Within r²SCAN+U, CrMgO7P2 (space group #2) is found to have a modulus of rigidity (G) of 45.1 GPa, a Young's modulus (Y) of 110 GPa, a Poisson's ratio ν of 0.22, a density of 3.21 g/cm3, an inverse volume compressibility of 49.3 GPa and an A^U of 3.0.

Within DFT (r2SCAN), Bi2ClGdO4 (space group #123) is found to have a modulus of rigidity (G) of 38.3 GPa, a Young's modulus (Y) of 98.4 GPa, a Poisson's ratio ν of 0.28, a density of 8.23 g/cm3, an inverse volume compressibility of 68.3 GPa and an A^U of 2.1.

Within DFT (r2SCAN), Co3Ni2 (space group #166) is found to have a modulus of rigidity (G) of 105 GPa, a Young's modulus (Y) of 271 GPa, a Poisson's ratio ν of 0.29, a density of 9.17 g/cm3, an inverse volume compressibility of 218 GPa and an A^U of 1.3.

Within r²SCAN+U, F5FeMg (space group #14) is found to have a modulus of rigidity (G) of 40.0 GPa, a Young's modulus (Y) of 99.4 GPa, a Poisson's ratio ν of 0.24, a density of 3.42 g/cm3, an inverse volume compressibility of 61.7 GPa and an A^U of 1.1.